formula	space group	case	theory	remark	result
clean InN(11-20)	-	reaction Be (adatom) + In (top layer) → Be (top layer) + In (adatom) (an adatom's exchange into the top layer), 1.40 nm² cell	r2SCAN+rVV10	not checked against measurements	reaction energy -1.75 eV; reaction energy (to the product, at the best site found) -2.13 eV
an isolated pair of neutral Cu and Pd atoms	-	lowest electronic state found, spin-unrestricted	scalar-relativistic r2SCAN	-	net number of unpaired spins (1.3 Å apart) 1; net number of unpaired spins (1.4 Å apart) 1; net number of unpaired spins (1.5 Å apart) 1; net number of unpaired spins (1.6 Å apart) 1; net number of unpaired spins (1.8 Å apart) 1; net number of unpaired spins (2 Å apart) 1
the reaction CCCHCO* → CHCC* + CO* on Si-terminated CoSi2(111)	-	-	RPBE//rev-vdW-DF2	-	activation barrier from the adsorbed reactant 0.91 eV
amorphous oxide with a metal composition of In:Ga:Zn = 1:3:6	-	O atom (bonded to 1 Ga and 3 Zn at 1.84 to 2.35 Å), defect-free, melt-quenched sample 2	DFT-r2SCAN	such values missed their lab check; a learned potential made the glass; the sign means little, as η is near 1	quadrupole coupling C_Q of ¹⁷O -2.57 MHz; field-gradient asymmetry η 0.90
amorphous oxide with a metal composition of In:Ga:Zn = 10:1:1	-	O atom (bonded to 3 In and 1 Zn; 3.81 Å from the defect) at an O vacancy holding two H (charge +2; as one H on metal and a hydroxyl; the missing O was bonded to 3 In; nearest metals In at 1.8 Å, In at 2.3 Å, In at 2.3 Å, In at 3.2 Å and In at 3.6 Å)	HSE06 on r2SCAN geometries	such values missed their lab check; a learned potential made the glass	quadrupole coupling C_Q of ¹⁷O 2.18 MHz
LiRuGa2	Fm-3m, No. 225	geometry optimized at the r²SCAN level	LAK + Boltzmann transport with a constant mean free path	the same calculation in r2SCAN missed its lab check; the mean Hall coefficient's sign depends on the scattering that is assumed	ordinary weak-field Hall coefficient at 295 K (negative if electron-like) -0.441 ×10⁻¹⁰ m³/C
CsCl-type NiAl(110) / Ta-terminated rock-salt TaN(111) (3 atomic planes) / CsCl-type NiAl(110) junction	-	written from the bottom layer up, lattice-matched with 8:11:8 surface cells, strains up to 2.4%, close-packed rows misoriented by 8° at the lower interface and 8° at the upper	DFT-r2SCAN	this method missed its lab check; an idealized interface	work of adhesion (between the TaN and the upper NiAl) 4.03 J/m²
amorphous InGaZnO4 (a-InGaZnO4)	-	O atom (neighbours Ga at 1.91 Å (which has 3 O), Zn at 2.02 Å (4 O), Zn at 2.07 Å (4 O), Zn at 2.08 Å (4 O); 2.74 Å from the defect) at an O vacancy (charge 0; the missing O was bonded to 2 Ga and 1 Zn; nearest metals Ga at 1.4 Å, Ga at 1.5 Å, Zn at 2.8 Å, In at 2.9 Å and In at 3.4 Å)	r2SCAN with a full core hole	such values missed their lab check; a learned potential made the glass; includes a lasting rearrangement of the glass	shift of the onset of the O K-edge absorption (relative to the same atom without the defect) -0.20 eV; shift of the centroid of the O K-edge absorption (relative to the same atom without the defect) -0.07 eV
Ta-site Mg in amorphous TaC	-	avg. over sites	RPBE on r2SCAN geometries	not checked against measurements; a learned potential made the glass; some hops differ from the host atom's; some hops don't start from their lowest state; sites were chosen for an easy hop of the host's atom	binding energy to a neighbouring Ta vacancy (positive if they attract) 0.20 eV
pristine Cu(111)	-	pinacolborane adsorbed, 0.88 nm² periodic slab model	transition-state theory on r2SCAN+rVV10	-	Arrhenius activation energy of molecular desorption (250 °C) 0.65 eV; log10 of the prefactor of molecular desorption in s⁻¹ (250 °C) 16.5; log10 of the rate constant of molecular desorption in s⁻¹ (150 °C) 8.8; log10 of the rate constant of molecular desorption in s⁻¹ (250 °C) 10.3; log10 of the rate constant of molecular desorption in s⁻¹ (350 °C) 11.3; log10 of the rate constant of molecular desorption in s⁻¹ (450 °C) 12.0
B4C (boron carbide)	Cm, No. 8	H interstitial defect	DFT-HSE06	a lower state may be missing; the host's gap may be too narrow	transition level above valence band (+1/-1) 2.25 eV; transition level below conduction band (+1/-1) 1.55 eV
Ti2N (dititanium nitride)	P42/mnm, No. 136	O interstitial defect, lowest-energy site, O coordinated by 6 Ti and 2 N	DFT-r2SCAN	-	Bader charge of O -1.39 e; Bader volume of O 9.6 Å³
RhAl	Pm-3m	free-standing 2.95 nm thick (110) film, 14 atomic layers	PBEsol + non-self-consistent spin-orbit coupling on rescaled r2SCAN geometries	-	density of states at the Fermi level 0.263 states/(eV atom)
dimerized Ge(100) slab (2×1 reconstruction, one terminal H per dimer atom)	-	loss peak (mostly the Ge-H stretch of GeH bonded to three Ge) in the infrared difference spectrum (after less before, reacting groups only, field normal to the surface, 20 cm-1 line width) of the step Ge-H* + HfCl4 → Ge-HfCl3* + HCl, slab model with a cell area of 1.3 nm²	r2SCAN+rVV10	the product may have lower forms	harmonic wavenumber 2060 cm-1
Al(iBu)3 adsorbed on hydroxylated α-Al2O3(0001), with 15.3 bridging OH per nm²	-	molecularly adsorbed at 0.73 per nm²	HSE06-D3//r2SCAN+rVV10	not checked against measurements	adsorption energy (negative if bound) -1.98 eV
4H-silicon carbide	-	Si-site Ru, 4H structure, h site of the Si sublattice, 1 × 10^20 charge-neutral defects per cm³	HSE06 (partly with r2SCAN force constants) + T-matrix and Boltzmann transport	the same calculation in r2SCAN missed its lab check; from a small supercell, whose images affect the defect strongly	mean phonon-defect scattering rate from the mass change alone (2 THz) 0.59 ns⁻¹; mean phonon-defect scattering rate from the mass change alone (3 THz) 4.2 ns⁻¹; mean phonon-defect scattering rate from the mass change alone (4 THz) 24 ns⁻¹; mean phonon-defect scattering rate from the mass change alone (6 THz) 350 ns⁻¹; mean phonon-defect scattering rate from the mass change alone (8 THz) 89 ns⁻¹; mean phonon-defect scattering rate from the mass change alone (12 THz) 63 ns⁻¹
Si0.5Ge0.5(100)-(2×1) slab with one H adsorbed on each atom of the surface dimers	-	reaction Ge-H* + SiH3Me → Ge-SiH2Me* + H2 (SiH3Me = methylsilane), 1.22 nm² periodic slab model	r2SCAN+rVV10	one random arrangement of the alloy	length of the new Si-Ge bond in the product 2.38 Å
IrSi (iridium monosilicide)	Pnma, No. 62	(111) surface plane, outer planes as cut: Ir/Si2/Ir/Si at depths of 0.0/0.1/0.2/0.5 Å, axes: 5.6 × 3.3 × 6.3 Å	optB88-vdW//rev-vdW-DF2	not checked against measurements	surface energy 2.16 J/m2
Ta2C (tantalum hemicarbide)	P-3m1, No. 164	C-site Si, rich limits from the elemental reference phases or the onset of spontaneous vacancy formation, neglecting secondary compound phases	optB86b-vdW on r2SCAN geometries	not checked against measurements	solution energy (Ta-rich, Si from bulk Si) 2.05 eV; solution energy (C-rich, Si from bulk Si) 4.04 eV
bare W(110) surface	-	surface W atom (bonded to H and 10 W, and to Cl of the adsorbate; level with the adsorbate-free surface's top heavy atom) beside reacted HCl (split into Cl (on W) and H (on W)), surface concentration Γ = 0.88 nm⁻²	RPBE ΔSCF on r2SCAN+rVV10 geometries	its lab check passed, but had no case like this; other products may be lower	core-level W 4f7/2 binding energy (from the Fermi level, calibrated to one measured line) 31.32 eV; core-level W 4f7/2 binding-energy shift (relative to the substrate's own line) -0.07 eV
gaseous Nb(NtBu)(NEt2)2⁻	-	singlet, anion of: (tert-butylimido)bis(diethylamido)niobium	ωB97X-D3(BJ)	-	shortest Nb-N distance (center to ligand) 1.777 Å; longest Nb-N distance (center to ligand) 2.034 Å; smallest N-Nb-N angle 113 degrees; largest N-Nb-N angle 128 degrees
hydroxylated anatase TiO2(001) slab with 4.7 terminally bound OH per nm² of surface	-	surface O atom (bonded to Ti, and to Si of the adsorbate; accepting an H bond from O; 0.1 Å above the adsorbate-free surface's top heavy atom) beside the adsorbed product of the step O-H* + SiMe3(NMe2) → O-SiMe3* + HNMe2, surface concentration Γ = 0.78 nm⁻²	PBEsol ΔSCF on r2SCAN+rVV10 geometries	its lab check passed, but had no case like this; the real surface's full reconstruction is left out; the product may have lower forms	core-level O 1s binding energy (from the vacuum level of the adsorbate-free surface, calibrated to one measured line) 536.34 eV; core-level O 1s binding-energy shift (relative to the substrate's own line) 0.65 eV
pair of neutral Ne and Nb atoms in vacuum	-	lowest state identified, spin-unrestricted SCF	scalar-relativistic r2SCAN	-	expectation value of S² (1.1 Å apart) 0.76; expectation value of S² (1.2 Å apart) 0.76; expectation value of S² (1.3 Å apart) 3.80; expectation value of S² (1.4 Å apart) 8.75; expectation value of S² (1.5 Å apart) 8.75; expectation value of S² (1.6 Å apart) 8.75
gas-phase DEA reaction NbOCl3 + e⁻ → NbCl3 + O⁻	-	-	PBE0-D3(BJ)//ωB97X-D3(BJ)	not checked against measurements	thermochemical threshold energy at 0 K 5.92 eV
hydroxylated monoclinic ZrO2(-111), with 4.5 bridging OH per nm²	-	surface O atom (bonded to H and Zr; accepting an H bond from O; 0.4 Å above the adsorbate-free surface's top heavy atom) beside intact adsorbed acetic acid, coverage 0.75 per nm²	r2SCAN ΔSCF on r2SCAN+rVV10 geometries	its lab check passed, but had no case like this; at best metastable, as a reacted form is lower; a bond of the surface opens	core-level O 1s binding energy (from the vacuum level of the adsorbate-free surface, calibrated to one measured line) 536.42 eV; core-level O 1s binding-energy shift (relative to the substrate's own line) 1.76 eV; initial-state part of the O 1s shift (relative to the substrate's own line) 0.47 eV; final-state (screening) part of the O 1s shift (relative to the substrate's own line) 1.29 eV
m-Hf0.5Zr0.5O2 (-111) slab in vacuum (P21/c, 6 cation layers)	-	Hf and Zr in alternate planes, bare, doped with 2 Gd for Hf and 1 O vacancy per 44 Å² cell, dopants in the second cation layer	r2SCAN+rVV10	this method missed its lab check; includes a move of the O vacancy to the surface	segregation energy from the film's middle (negative if favorable) -0.548 eV per Gd
dissociation of adsorbed MoO(C2H5)Cl3 into adsorbed MoO(C2H4)Cl3 and H on Mo(110)	-	-	harmonic transition-state theory on optB88-vdW//rev-vdW-DF2	the same calculation in rev-vdW-DF2 missed its lab check on barriers; only an estimate, as no saddle converged	log10 of the forward rate constant in s⁻¹ (200 °C) 12.6; log10 of the forward rate constant in s⁻¹ (300 °C) 12.6; log10 of the forward rate constant in s⁻¹ (400 °C) 12.6; log10 of the backward rate constant in s⁻¹ (300 °C, per site at unit coverages) 4.8
reaction Mo(N(CH3)2)4* → Mo(CH3NCH2)(N(CH3)2)3* + H* on Si-terminated tetragonal MoSi2(112) precovered with 15.7 Si per nm²	-	periodic surface cell of 1.65 square nanometres	harmonic transition-state theory on r2SCAN+rVV10//rev-vdW-DF2	the same calculation in rev-vdW-DF2 missed its lab check on clean surfaces' barriers; the barrier may be too high, as the path starts above the reactants' lowest state; the layer rearranges into a lower form than its reference; the search may have missed a lower arrangement of the layer; the layer is metastable; may be too fast, as any rise to the separated fragments isn't counted	log10 of the reaction probability per collision from the gas (300 °C) 0.0
amorphous Ga2O3 (a-Ga2O3)	-	Ga atom (bonded to 6 O; to 5 O without the defect; 3.68 Å from the defect) at an O vacancy (charge +2; the missing O was bonded to 3 Ga; nearest metals Ga at 1.7 Å, Ga at 2.0 Å, Ga at 2.0 Å, Ga at 3.0 Å and Ga at 3.5 Å)	DFT-r2SCAN	not checked against measurements; a learned potential made the glass; includes a lasting rearrangement of the glass; without the cell's charged background, about 0.2 eV higher per unit of positive charge; with the core hole its sign may differ	initial-state Ga 1s binding-energy shift (relative to its element's mean in the defect-free film) 0.01 eV; initial-state Ga 1s binding-energy shift (relative to the same atom without the defect) 0.21 eV
α-quartz silica	P3221, No. 154	pair made of Si-site C and Si-site P, charge +1, C1 symmetry, local vibrational mode: the highest of 4	HSE06 at r2SCAN's lattice	its lab check passed, but had no case like this	harmonic wavenumber 1576 cm-1
N-doped amorphous In-Zn-O (one N_O, In:Zn = 1:1)	-	on a fourfold-coordinated O site with Zn (1.92, 1.96, 2.04 Å) and In (2.21 Å) neighbors in the pristine host	HSE06 (relaxed in HSE06)	a learned potential made the glass; not checked against measurements, and a related check on crystals missed; one site in one model	transition level below conduction band (0/-1) 0.42 eV; transition level above valence band (0/-1) 1.59 eV
stack of MoS2, WS2 and WS2 (bottom to top) in AbA BcB CaC stacking	-	stacking written from the bottom layer up, anion sites capitalized, lattice mismatch fully accommodated by strain	DFT (LDA)	not checked against measurements; the LDA lacks long-range dispersion	interlayer binding energy (per interface) 12.18 meV/Å²